DFT results

| Crystal | Space group | Case | Theory | Average volume per atom [Å³ per atom] |
|---|---|---|---|---|
| HfWV2O8 | Pmmm | - | GGA-PBEsol | 10.9 |
| hexagonal Ag2In | P6_3/mmc | under an applied pressure of 10 GPa | MACE-MPA-0 (machine-learned potential) | 17.8 |
| hexagonal LaH2F | P6/mmm | - | GGA-PBE | 17.7 |
| trigonal MoSi2C3 | P3m1 | (0001) biaxial strain, ε = +1% | PET-OMat-S (machine-learned potential) | 11.4 |
| trigonal HfTiVN3 | P-3m1 | ordered P-3m1 structure with 0% unlike-atom pairs | r²SCAN | 9.9 |
| orthorhombic RhCo | Imma | - | MACE-MPA-0 (machine-learned potential) | 12.9 |
| tetragonal BaLuMn2O5 | P4/nmm | - | PBE+U | 13.3 |
| trigonal In2Ga3AlAs6 | P3m1 | (0001) biaxial strain, ε = +1% | LDA | 24.4 |
| Co4Cu3Al7 | P3m1 | +0.8% uniaxial strain along [11-20] | GGA-PBE | 13.2 |
| ZnGeTe2 | P4/mmm | - | GGA-PBE | 25.5 |
| tetragonal ordered In0.75Ga0.25Se | I-42m | - | r²SCAN | 27.2 |
| cubic BaSrHfSnO6 | F-43m | - | GGA-PBE | 14.3 |